Q: What does HSE06 give for CdY2Ag (P4/mmm) (on the lattice of MgY2Ag) (remark: without LO-TO splitting)?
A: The maximum zone-center phonon frequency (no LO-TO splitting) is 144 1/cm.

Q: What does HSE06 give for hexagonal HfB2 (+1% uniaxial strain along [1-100]) (remark: without LO-TO splitting)?
A: The maximum zone-center phonon frequency (no LO-TO splitting) is 828 1/cm.

Q: What does r2SCAN+rVV10 give for GeSc2STe3 (R3m, No. 160) (+0.5% biaxial strain in the (0001) plane) (remark: without LO-TO splitting)?
A: The maximum zone-center phonon frequency (no LO-TO splitting) is 285 1/cm.

Task: estimate the r2SCAN result for Sn5SSe2Te2 (R-3m, No. 166) (remark: without LO-TO splitting).
Answer: maximum zone-center phonon frequency (no LO-TO splitting) 194 1/cm

Task: estimate the r2SCAN result for BaCaBeSb2 (Cmc21, No. 36) (at 0.5 GPa) (remark: without LO-TO splitting).
Answer: maximum zone-center phonon frequency (no LO-TO splitting) 364 1/cm

Task: estimate the HSE12s result for Ag2ZnGa2 (P-3m1, No. 164) (remark: without LO-TO splitting).
Answer: maximum zone-center phonon frequency (no LO-TO splitting) 207 1/cm

Q: What does PBEsol give for LaAg2 (I4/mmm, No. 139) (remark: without LO-TO splitting)?
A: The maximum zone-center phonon frequency (no LO-TO splitting) is 136 1/cm.

Q: What does r2SCAN give for Mn2B2Si (Cmmm) (-1.6% biaxial strain in the (001) plane) (remark: without LO-TO splitting)?
A: The maximum zone-center phonon frequency (no LO-TO splitting) is 1010 1/cm.

Q: What does r2SCAN give for Ti2Te (P63/mmc, No. 194) (on the lattice of Pt2Te) (remark: without LO-TO splitting)?
A: The maximum zone-center phonon frequency (no LO-TO splitting) is 282 1/cm.

Task: estimate the MACE-MPA-0 (machine-learned potential) result for RuPdNi2Ge2 (P4mm, No. 99) (remark: without LO-TO splitting).
Answer: maximum zone-center phonon frequency (no LO-TO splitting) 257 1/cm

Q: What does rigid-ion Morse (force field) give for brookite (TiO2) (+6.75% shear strain between [100] and [001]) (remark: without LO-TO splitting)?
A: The maximum zone-center phonon frequency (no LO-TO splitting) is 879 1/cm.
Experiment gives unstrained TiO2 (rutile, P42/mnm) a highest zone-centre phonon of 826 cm⁻¹ (single crystal, B2g mode).

Q: What does PBEsol give for Ti6Si2P (P-62m, No. 189) (remark: without LO-TO splitting)?
A: The maximum zone-center phonon frequency (no LO-TO splitting) is 464 1/cm.